| Compound | Symmetry | Theory | Result | measured |
|---|---|---|---|---|
| K$_{2}$Mg(CO$_{3}$)$_{2}$ (potassium magnesium carbonate) | R$\bar{3}$m | r²SCAN shifted to the HSE06 gap | n(E ⊥ c) at 589 nm 1.65; RI at 589 nm (along c) 1.49 | - |
| Ba$_{2}$SrPbS$_{4}$ | Imma | r²SCAN shifted to the HSE06 gap+SOC | refractive index at 589 nm for light polarized along a 2.55; refractive index along the b axis at 589 nm 2.60; RI at 589 nm (along c) 2.56 | - |
| C$_{17}$H$_{11}$Br$_{2}$NO$_{2}$ | P$\bar{1}$ | r²SCAN+rVV10 shifted to the HSE06 gap | principal refractive index at 589 nm (29° from b) 1.80; refractive index at 589 nm for light polarized at 43° to a 1.96; 589 nm refractive index for polarization 15° off the c-axis 2.48 | - |
| TaSe2 | C2/m | r²SCAN+rVV10 shifted to the HSE06 gap | refractive index at 589 nm approximately along c* 2.94; refractive index along the b axis at 589 nm 4.51; refractive index at 589 nm for light polarized at 6° to a 4.77 | - |
| Ge$_{2}$S$_{3}$ | Pnma | r²SCAN+rVV10 shifted to the HSE06 gap | refractive index at 589 nm for light polarized along a 3.29; refractive index along the b axis at 589 nm 3.43; RI at 589 nm (along c) 3.38 | Ge2S3 (amorphous): refractive index = 2.3 (infrared); Ge2S3 (amorphous): refractive index = 2.3 |
| Cs$_{2}$MgI$_{2}$Br$_{2}$ | I4/mmm | r²SCAN+rVV10 shifted to the HSE06 gap | n(E ⊥ c) at 589 nm 1.84; RI at 589 nm (along c) 1.82 | - |
| Cs4MnS4 | P42/nmc | r²SCAN+rVV10 shifted to the HSE06 gap | n(E ⊥ c) at 589 nm 2.08; RI at 589 nm (along c) 2.40 | - |
| RbNd$_{2}$CuS$_{4}$ | Cmcm | r²SCAN shifted to the HSE06 gap | refractive index at 589 nm for light polarized along a 2.55; refractive index along the b axis at 589 nm 2.43; RI at 589 nm (along c) 2.64 | - |
| RbIrCdH6 | P312 | r²SCAN shifted to the HSE06 gap | n(E ⊥ c) at 589 nm 2.01; RI at 589 nm (along c) 1.84 | - |
| Rb$_{2}$AuCl | Cmcm | r²SCAN+rVV10 shifted to the HSE06 gap | refractive index at 589 nm for light polarized along a 2.27; refractive index along the b axis at 589 nm 2.47; RI at 589 nm (along c) 2.59 | - |
| Sr2SeAt2 | P-3m1 | r²SCAN+rVV10 shifted to the HSE06 gap | n(E ⊥ c) at 589 nm 2.20; RI at 589 nm (along c) 2.21 | - |
| NaBe$_{2}$InF$_{8}$ | C2/m | r²SCAN shifted to the HSE06 gap | refractive index along the b axis at 589 nm 1.37; refractive index at 589 nm for light polarized along a 1.37; RI at 589 nm (along c) 1.38 | - |
| NbVO$_{4}$ | P2$_{1}$/c | r²SCAN+U shifted to the HSE06 gap | 589 nm refractive index for polarization 5° off the c-axis 2.38; refractive index along the b axis at 589 nm 2.49; index of refraction at 589 nm approximately perpendicular to the bc-plane 2.59 | - |
| SrAl$_{12}$O$_{19}$ (strontium hexaaluminate) | P6$_{3}$mc | r²SCAN shifted to the HSE06 gap | n(E ⊥ c) at 589 nm 1.73; RI at 589 nm (along c) 1.72 | SrAl12O19 (P63/mmc): refractive index = 1.702 (at 589 nm, in the basal plane), refractive index = 1.694 (at 589 nm, along c) |
| MgMn$_{2}$S$_{4}$ | Imma | r²SCAN shifted to the HSE06 gap | refractive index at 589 nm for light polarized along a 4.30; refractive index along the b axis at 589 nm 3.23; RI at 589 nm (along c) 3.30 | - |
| SrCuNb$_{2}$O$_{6}$F | I$\bar{4}$m2 | r²SCAN shifted to the HSE06 gap | n(E ⊥ c) at 589 nm 2.17; RI at 589 nm (along c) 2.35 | - |
| C4H4AgF4N2NbO | Cmce | r²SCAN+rVV10 shifted to the HSE06 gap | refractive index at 589 nm for light polarized along a 1.84; refractive index along the b axis at 589 nm 1.71; RI at 589 nm (along c) 1.81 | - |
| BaIr2P2 | P3221 | r²SCAN shifted to the HSE06 gap | n(E ⊥ c) at 589 nm 4.44; RI at 589 nm (along c) 3.05 | - |
| BaBi$_{2}$O$_{4}$ | C2/m | r²SCAN+rVV10 shifted to the HSE06 gap | refractive index at 589 nm for light polarized at 27° to a 2.20; 589 nm refractive index for polarization 29° off the c-axis 2.23; refractive index along the b axis at 589 nm 2.32 | - |
| K$_{3}$Y$_{2}$PuSe$_{6}$ | C2/m | r²SCAN+rVV10 shifted to the HSE06 gap | refractive index at 589 nm approximately along c* 2.12; refractive index at 589 nm for light polarized at 3° to a 2.28; refractive index along the b axis at 589 nm 2.28 | - |
| KTlAg2Br6 | R3 | r²SCAN+rVV10 shifted to the HSE06 gap | n(E ⊥ c) at 589 nm 2.07; RI at 589 nm (along c) 2.08 | - |
| SrHTe | R3m | r²SCAN+rVV10 shifted to the HSE06 gap | n(E ⊥ c) at 589 nm 2.49; RI at 589 nm (along c) 2.57 | - |
| TiO(SO$_{4}$)·H$_{2}$O | P2$_{1}$2$_{1}$2$_{1}$ | r²SCAN shifted to the HSE06 gap | refractive index at 589 nm for light polarized along a 1.98; refractive index along the b axis at 589 nm 1.75; RI at 589 nm (along c) 1.86 | - |
| distorted inverse spinel lithium copper vanadate | - | r²SCAN shifted to the HSE06 gap | refractive index at 589 nm for light polarized along a 2.26; refractive index along the b axis at 589 nm 2.19; RI at 589 nm (along c) 2.07 | - |